Computed values

cubic Hf2Co21C6 (Fm-3m) by DFT (PBE) → net magnetization 0.62 μ_B/atom
ilmenite TiFeO3, +6.75% shear strain between [1-100] and [0001] by DFT (PBE) → net magnetization 0.80 μ_B/atom
tetragonal Ca2AsVO6 (I4/m), on the lattice of Ca2SbVO6 by DFT (LDA) → net magnetization 0.17 μ_B/atom
tetragonal SrMnSb2 (I-4m2), at 8 GPa by DFT (r2SCAN) → net magnetization 0.00 μ_B/atom
tetragonal ScCoO3 (P4mm), at 3 GPa by DFT (PBE) → net magnetization 0.39 μ_B/atom
tetragonal BaVO2S (P4/mmm) by RPBE → net magnetization 0.20 μ_B/atom
fcc Co by vdW-DF → net magnetization 1.67 μ_B/atom; vs experimental value: saturation moment per atom 1.7 μB (fcc, approximate value)
monoclinic Eu3PdNiAg (P2_1/m) by PBE+U → net magnetization 3.57 μ_B/atom
trigonal MnZnSe2 (P3m1) by DFT (PBEsol) → net magnetization 1.25 μ_B/atom
L12 MnPt3 (Pm-3m) by DFT (LDA) → net magnetization 1.02 μ_B/atom; vs experimental value: saturation moment per atom 1.01 μB (Cu3Au type, 0 K, ordered state)
tetragonal Pr2VCrO6 (P4/mmm) by DFT (PBE) → net magnetization 0.89 μ_B/atom
orthorhombic PdCo3 (Pmmm) by DFT (PBEsol) → net magnetization 1.37 μ_B/atom
NiO, sheet by hybrid DFT (HSE06) → net magnetization 0.00 μ_B/atom
Mn2TeO6 (P42/mnm) by PBE+U → net magnetization 0.89 μ_B/atom
orthorhombic Co2Ge (Pnma), -2% biaxial strain in the (010) plane by DFT (PBEsol) → net magnetization 0.27 μ_B/atom
LiCrPBr (P3m1), +4.5% biaxial strain in the (0001) plane, other dimensions held by DFT (PBEsol) → net magnetization 0.75 μ_B/atom